BAl4N2As3 (I-4m2, no. 119) was studied in HSE06, where its ΔEf equals -0.51 eV per atom.